First-principles data

| Crystal | Case | Method | Remark | Result |
|---|---|---|---|---|
| BHF adsorbed on Rh(111) | - | rev-vdW-DF2 | some starts fell apart, so it may be short-lived | net Bader charge of the adsorbate 0.14 e; ΔΦ upon adsorption (1 adsorbate per 1.01 nm²) 0.08 eV; ω$_{max}$ of the adsorbate (harmonic) 2446 cm⁻¹ |
| H adatom on a bare TiC(100) slab | surface coverage 0.82 /nm² | r2SCAN+rVV10 | - | net Bader charge of the adsorbate 0.00 e; change in surface work function due to the adsorbate -0.23 eV; adsorbate magnetic moment, Hirshfeld spin analysis, magnitude 0.00 Bohr magnetons |
| atomic H adsorbed on Si-terminated tetragonal MoSi2(112) precovered with 9.7 H per nm² | periodic surface cell of 1.24 square nanometres | rev-vdW-DF2 | the surface itself rearranges | net Bader charge of the adsorbate -0.62 e; ΔΦ (after minus before adsorption) -0.15 eV; ω$_{max}$ of the adsorbate (harmonic) 1782 cm⁻¹ |
| RuCpEt(CO)2 adsorbed on Si(100)-(2×1), with one OH and one H on each dimer, and every OH on the same side of the row | molecularly adsorbed at 0.85 per nm² | r2SCAN+rVV10 | - | net Bader charge of the adsorbate 0.01 e; vacuum level shift upon adsorption -0.43 eV |
| CHCCHCHCHC on the Si-terminated IrSi(011) surface (axes b < a < c) | - | rev-vdW-DF2 | - | net Bader charge of the adsorbate -2.18 e; ΔΦ upon adsorption (1 adsorbate per 1.57 nm²) -0.26 eV; ω$_{max}$ of the adsorbate (harmonic) 3048 cm⁻¹ |
| Co(PF3)4 adsorbed on Al/Co-terminated CoAl(110) | - | rev-vdW-DF2 | - | net Bader charge of the adsorbate -1.18 e; ΔΦ upon adsorption (1 adsorbate per 1.6 nm²) 0.54 eV; ω$_{max}$ of the adsorbate (harmonic) 857 cm⁻¹ |
| Ru(dmbd) adsorbed on Ru/Si-terminated CsCl-type RuSi(110) | dmbd: 2,3-dimethylbutadiene | rev-vdW-DF2 | - | net Bader charge of the adsorbate -0.28 e; ΔΦ upon adsorption (1 adsorbate per 0.97 nm²) -0.88 eV; ω$_{max}$ of the adsorbate (harmonic) 3107 cm⁻¹ |
| GaMe3 adsorbed on α-cristobalite SiO2(101) with 4.9 Si-CH3 per nm² | molecularly adsorbed at 0.61 per nm² | r2SCAN+rVV10 | - | net Bader charge of the adsorbate 0.01 e; vacuum level shift upon adsorption 0.01 eV |
| H2O adsorbed on GaN(10-10), with one OH on each top Ga and one H on each top N | coverage 1.01 per nm², intact | r2SCAN+rVV10 | - | net Bader charge of the adsorbate -0.02 e; vacuum level shift upon adsorption -0.23 eV |
| HexSH adsorbed on TiN(111), with a full layer of O in the places of the next N | molecularly adsorbed at 0.68 per nm² | r2SCAN+rVV10 | an idealized termination | net Bader charge of the adsorbate 0.21 e; change in surface work function due to the adsorbate -0.84 eV |
| NH* on Ru(10$\bar{1}$1) | - | rev-vdW-DF2 | - | net Bader charge of the adsorbate -0.69 e; ΔΦ upon adsorption (1 adsorbate per 0.93 nm²) -0.31 eV; ω$_{max}$ of the adsorbate (harmonic) 3311 cm⁻¹ |
| CN on the Si-terminated PtSi(011) surface (axes b < a < c) | - | rev-vdW-DF2 | - | net Bader charge of the adsorbate -0.84 e; ΔΦ upon adsorption (1 adsorbate per 1.58 nm²) 0.51 eV; ω$_{max}$ of the adsorbate (harmonic) 2171 cm⁻¹ |
| atomic Cl adsorbed on bare wurtzite ZnO(10-10) | surface coverage 0.75 /nm² | r2SCAN+rVV10 | a self-trapped state could be lower; the gap nearly closes, so it's sensitive to the cell and method | net Bader charge of the adsorbate -0.62 e; vacuum level shift upon adsorption 0.44 eV; adsorbate magnetic moment, Hirshfeld spin analysis, magnitude 0.00 Bohr magnetons |
| Mo(N(CH3)2)4 adsorbed on Mo(110) precovered with 4.6 NH per nm² | periodic surface cell of 1.75 square nanometres | rev-vdW-DF2 | - | net Bader charge of the adsorbate -0.70 e; ΔΦ (after minus before adsorption) -0.76 eV; ω$_{max}$ of the adsorbate (harmonic) 3101 cm⁻¹ |
| SiHCl3 adsorbed on W(110), with half a layer of O in threefold hollows (2×1) | coverage 0.88 per nm², intact | r2SCAN+rVV10 | at best metastable, as a reacted form is lower in r2SCAN+rVV10 | net Bader charge of the adsorbate 0.01 e; change in surface work function due to the adsorbate -0.26 eV |
| CH2C adsorbed on Ni/Si-terminated NiSi(111) precovered with 13.0 Si per nm² | 1.16 nm² cell | rev-vdW-DF2 | - | net Bader charge of the adsorbate -2.14 e; ΔΦ (after minus before adsorption) -0.12 eV; ω$_{max}$ of the adsorbate (harmonic) 2973 cm⁻¹ |
| CHCHCHCHCH adsorbed on Cu(111) | - | rev-vdW-DF2 | - | net Bader charge of the adsorbate -0.92 e; ΔΦ upon adsorption (1 adsorbate per 0.9 nm²) -0.69 eV; ω$_{max}$ of the adsorbate (harmonic) 2987 cm⁻¹ |
| adsorbed O$_2$ on rutile SnO$_2$(110) after fluorination to 4.7 terminal plus 4.7 bridging F per nm² | molecularly adsorbed at 0.78 per nm² | r2SCAN+rVV10 | the gap nearly closes, so it's sensitive to the cell and method | net Bader charge of the adsorbate 0.03 e; vacuum level shift upon adsorption -0.14 eV; adsorbate magnetic moment, Hirshfeld spin analysis, magnitude 1.96 Bohr magnetons |
| SiH$_2$ on Co/Si-terminated CoSi(100) with 12.8 preadsorbed Si atoms per nm² | periodic surface cell of 1.17 square nanometres | rev-vdW-DF2 | - | net Bader charge of the adsorbate 0.04 e; ΔΦ (after minus before adsorption) -0.07 eV; ω$_{max}$ of the adsorbate (harmonic) 2151 cm⁻¹ |
| MgCp2 adsorbed on chlorinated monoclinic HfO2(-111), with 2.3 terminal Cl and 6.9 bridging Cl per nm² | coverage 0.76 per nm², intact | r2SCAN+rVV10 | - | net Bader charge of the adsorbate 0.03 e; vacuum level shift upon adsorption -0.13 eV |
| MgCp2 adsorbed on bare Pt(111) | molecularly adsorbed at 0.94 per nm² | r2SCAN+rVV10 | partly dissociated, with a bond stretched by over 18% | net Bader charge of the adsorbate 1.04 e; change in surface work function due to the adsorbate -1.74 eV |
| CHCHC adsorbate on Mo$_3$Si(110), Si-terminated | - | rev-vdW-DF2 | - | net Bader charge of the adsorbate -1.98 e; ΔΦ upon adsorption (1 adsorbate per 1.35 nm²) -0.13 eV; ω$_{max}$ of the adsorbate (harmonic) 3057 cm⁻¹ |
| HfCl4 adsorbed on bare Ge(100), with buckled dimers (p(2×2)) | coverage 0.78 per nm², intact | r2SCAN+rVV10 | - | net Bader charge of the adsorbate -0.27 e; vacuum level shift upon adsorption 0.44 eV |
| N$_2$O/RuAl(110) adsorption system with a bare substrate | molecularly adsorbed at 1.00 per nm² | r2SCAN+rVV10 | at best metastable, as a reacted form is lower in r2SCAN+rVV10 | net Bader charge of the adsorbate -0.82 e; change in surface work function due to the adsorbate 0.50 eV |